With CCSD(T)//ωB97X-D3(BJ), we obtain for electron-impact ion-pair formation from gas-phase NClBr giving NBr⁺ and Cl⁻ (remark: not checked against measurements) a thermodynamic threshold (T = 0 K) of 8.82 eV.

Calculations on the Y-Ni-Al compound YNi2Al3 (space group P6/mmm) (cell and coordinates from the r²SCAN meta-GGA) with r2SCAN+SOC yield an average carrier speed at the Fermi level of 5.61 ×10⁵ m/s.

Calculations on the gas-phase dissociation InMe2(NHtBu) → InMe2 + NHtBu with ωB97M-V//ωB97X-D3(BJ) (remark: not checked against measurements) yield a 0 K bond dissociation energy of 3.03 eV.

With r2SCAN+rVV10, we obtain for an antipolar o-ZrO2 (100) film (Pbca, freestanding, 6 cation layers thick) (orientation given for a 10.1 × 5.3 × 5.1 Å bulk cell, 1×2 slab cell, adsorbate-free) (remark: the same calculation in HSE06 missed its lab check; the k-mesh can miss a band edge) an E_vac − E_VBM(bulk) averaged over both surfaces of 7.77 eV.

Calculations on the reaction HfCl4 → HfCl3* + Cl* on bare (111) face of copper (in-plane cell area 0.88 nm²) with r2SCAN+rVV10 (remark: not checked against measurements) yield an energy of the adsorbed products relative to the separated reactants of -1.19 eV.

Calculations on the reaction Si2H6 → SiH2(SiH3)* + H* (opening one of the surface's Si-Si bonds) on H-terminated Si(110) (one H per top-layer Si atom) (in-plane cell area 1.25 nm²) with r2SCAN+rVV10 (remark: not checked against measurements) yield an energy of the adsorbed products relative to the separated reactants of 0.81 eV.

With r2SCAN+rVV10, we obtain for an unsupported (101) slab of rutile TiO2 (space group P42/mnm) containing 6 cation layers (2×1 lateral supercell (A = 50 Å²), top and bottom surfaces each carrying 1 NH3) (remark: not checked against measurements) a cation interlayer relaxation Δd_1,2 vs. bulk (counted from the surface inward, top and bottom averaged) of -4.8 %, a cation interlayer relaxation Δd_2,3 vs. bulk (counted from the surface inward, top and bottom averaged) of 3.2 % and a cation interlayer relaxation Δd_3,4 vs. bulk (counted from the surface inward, top and bottom averaged) of -2.2 %.

Calculations on a C atom (bonded to 3 H and Al; one of 2 alike) of intact adsorbed AlMe3 on 0.5 ML O(3-fold hollow)/Mo(110)-(2×1) (adsorbed at an areal density of 0.89/nm²) with PBEsol ΔSCF on r2SCAN+rVV10 geometries (remark: not checked against measurements; at best metastable, as a reacted form is lower) yield a ΔBE(C 1s) vs. C bonded to 3 H and Al in AlMe3(g) (adsorbate-free surface work function added) of -1.28 eV.

With harmonic transition-state theory on rev-vdW-DF2, we obtain for the reaction NbBr* + H* → Nb* + HBr* on Si-terminated NbSi2(10-12) (remark: this method missed its lab check on barriers; the surface itself rearranges; only an estimate, as no saddle converged) a log₁₀(k_−1/s⁻¹), reverse step, per site with θ = 1 for each reacting adsorbate, T = 300 °C of 12.9.

Calculations on an O atom (bonded to 2 In, 1 Ga and 1 Zn; 2.78 Å from the defect) at an O vacancy holding one H (charge +1; as H on metal; the missing O was bonded to 1 Ga and 3 Zn; nearest metals Ga at 1.7 Å, Zn at 1.9 Å, Zn at 2.5 Å, Zn at 2.6 Å and Zn at 3.2 Å) in a-In–Ga–Zn–O with cation ratio In:Ga:Zn = 1:1:4 with HSE06 on r2SCAN geometries (remark: such values missed their lab check; a learned potential made the glass; includes a lasting rearrangement of the glass) yield an electric quadrupole coupling constant C_Q of the O-17 nucleus of -1.89 MHz.

With HSE, we obtain for B on Al's site in YAl3N4 (space group Cm) (an ordered alloy, on the 2a site with 4 N neighbours at a mean 1.92 Å) (remark: this charge state isn't settled) a B–N nearest-neighbour bond length for charge +4 of 1.45 Å, a boron displacement from the lattice site in the +4 charge state of 0.39 Å, a B–N nearest-neighbour bond length for charge +3 of 1.47 Å, a boron displacement from the lattice site in the +3 charge state of 0.34 Å, a B–N nearest-neighbour bond length for charge 0 of 1.46 Å and a boron displacement from the lattice site in the 0 charge state of 0.75 Å.

Calculations on the V_Zr defect in ordered Hf0.5Zr0.5O2 (space group Pc) (polar orthorhombic phase, alternating Hf/Zr (001) layers, charge state -1, S = 1/2, approximately C1 symmetry) with r2SCAN on HSE06 geometries (remark: the state is in doubt) yield a net unpaired spin on all hafnium atoms combined of 0.00 electrons, a net unpaired spin on all oxygen atoms combined of 1.00 electrons and a net unpaired spin on all zirconium atoms combined of 0.01 electrons.

Calculations on MoO2Br2 adsorbed on a full inhibitor layer of bis(dimethylamino)dimethylsilane (bound by SiMe2(NMe2)2 + H* → SiC4H12N* + C2H7N; 1.8 per nm²) on a-Al2O3 (7.2 OH/nm²) (in-plane cell area 1.11 nm²) with rev-vdW-DF2//r2SCAN+rVV10 (remark: not checked against measurements; includes a rearrangement of the surface; one patch of a glass that a learned potential made; the slab has a lower form) yield a molecular adsorption energy (negative if bound) of -1.03 eV.

With ωB97M-V/C-PCM//B3LYP-D4, we obtain for the aqueous cleavage of the Si-Si bond of SiH(OH)-SiH2 in the ring SiH(OH)(SiH2)4 (a cluster model of amorphous silicon) by HF2⁻ (3 additional explicit H₂O, etchant at 1 mol L⁻¹, associative reaction path) (remark: this method missed its lab check) a maximum Gibbs energy rise from the reactants or any minimum to a later transition state at 25 °C of 47.4 kJ/mol and a log₁₀(k_TST/s⁻¹) per bond (25 °C, [etchant] = 1 M) of 4.5.

With CCSD(T)//ωB97X-D3(BJ), we obtain for electron-impact dissociative attachment of RuOBr3 gas forming RuBr3 and O⁻ (remark: not checked against measurements; some of this molecule's thresholds have a large triples correction) a thermodynamic threshold (T = 0 K) of 2.96 eV.

With r2SCAN+rVV10, we obtain for a T-phase (P42/nmc) HfO2 (112) film with 8 layers of metal ions and vacuum on both sides (indexed with a = 3.6 Å, b = 3.6 Å, c = 5.2 Å, clean slab biaxially strained by +1.5%) (remark: not checked against measurements; it may have no barrier to the lower form; only metastable) a cation sublattice layer spacing L7–L8 (L1 at the face with the higher vacuum level E_vac) of 1.363 Å.

Calculations on rutile-structured TiO2 ((110) film strained 50% of the way to the lattice of RhO2, space group Cmm2, the ideal rutile cell's axes a ≤ b) with LDA (remark: not checked against measurements; its symmetry isn't settled) yield a lattice parameter a of 4.503 Å, a unit cell parameter b of 4.503 Å, a cell parameter along the c axis of 2.990 Å, a formula unit volume Vfu of 30.31 Å3 and a maximum deviation of the cell angles from 90° of 0.3 degrees.

Calculations on the gas-phase reaction InMe3(NHMe2) → InMe3 + HNMe2 with a collision-limit estimate on ωB97M-V//PBE0-D3(BJ) (remark: not checked against measurements) yield a maximum possible log10 k∞ at 200 °C, k∞ in s⁻¹ of 9.7, a maximum possible log10 k∞ at 300 °C, k∞ in s⁻¹ of 11.2 and a maximum possible log10 k∞ at 400 °C, k∞ in s⁻¹ of 12.2.

Calculations on the band of the Si-O stretch of OH bonded to Si (mixed with the motion of the slab's own bonds; the lower in wavenumber of 2 such; one mode per cell) at the reacting site before the step O-H* + O-SiH3* → (O)2SiH2* + H2 (earlier: SiH3(NiPr2) binds at O-H and loses NiPr2 as HNiPr2) on amorphous SiO2 with a surface OH density of 4.1 nm⁻² (1.5 nm² per periodic cell) with r2SCAN+rVV10 (remark: not checked against measurements; one small patch, and a learned potential made the glass) yield an IR intensity per cell with the field normal to the surface of 8.8 km/mol.

With r2SCAN+rVV10//PBE0-D3(BJ), we obtain for the gas-phase reaction Ru(acac)3 → Ru(CH3C(O)CHCO)(acac)2 + CH3 (acac: acetylacetonate) (remark: not checked against measurements) a ΔH_rxn at 298 K of 233.5 kJ/mol.

Calculations on a Mo atom (in Cl2Mo; bonded to 2 Cl, and to 4 Ru of the surface) of the adsorbed product of the step MoCl3* → MoCl2* + Cl* (earlier: MoCl5 dissociates at its bond to Cl, then the fragment gives Cl to the face) on adsorbate-free Ru (0001) facet (adsorbed at an areal density of 0.99/nm²) with r2SCAN ΔSCF on r2SCAN+rVV10 geometries (remark: its lab check passed, but had no case like this; its calibration, in a metal, may not carry over; the product may have lower forms; less sure for a transition metal in a compound) yield a Mo 3d5/2 BE (vs. EF, one-point calibration to experiment) of 228.10 eV.

Calculations on the dissociation of adsorbed AlH(CH3)F into adsorbed AlHF and CH3 on the Al-terminated Al3Ta(110) surface with harmonic transition-state theory on rev-vdW-DF2 (remark: this method missed its lab check on barriers) yield a log10 of the forward rate constant in s⁻¹ at 200 °C of 4.1, a log10 of the forward rate constant in s⁻¹ at 300 °C of 5.7, a log10 of the forward rate constant in s⁻¹ at 400 °C of 6.8, a log₁₀(k_−1/s⁻¹), reverse step, per site with θ = 1 for each reacting adsorbate, T = 300 °C of 11.1 and a log10 of the probability of reaction per surface impingement from the gas at 300 °C of 0.0.

With HISS + one-dimensional multiphonon theory with HSE06 coupling, we obtain for the Cu_Si defect in 4H-SiC (space group P63mc) (at the h site of Si, total magnetic moment 2 μ_B for q = +1 and 3 μ_B for q = 0) (remark: the spin is unsure; such values missed their lab check badly, and real capture can be far faster) a σp(T = 300 K) for direct multiphonon capture of a hole at a defect of charge 0 of 2.1e-14 cm².

With transition-state theory on r2SCAN+rVV10, we obtain for the reaction N-H* + N-AlMe2* → (N)2AlMe* + CH4 (later ligand exchange; following N-H* + AlMe3 → N-AlMe2* + CH4; the grafted Al is bonded to one N and one NH2 of the surface) on AlN(10-10) surface terminated by one NH2 per top-layer Al and one H per top-layer N (in-plane supercell area 0.93 nm²) (remark: this method missed its lab check on barriers; a higher saddle may lie on the way; a lower path may exist) a log10 of the rate constant in s⁻¹ at 100 °C of -6.3, a log10 of the rate constant in s⁻¹ at 200 °C of -2.3, a log10 of the rate constant in s⁻¹ at 300 °C of 0.4 and a log10 of the rate constant in s⁻¹ at 400 °C of 2.3.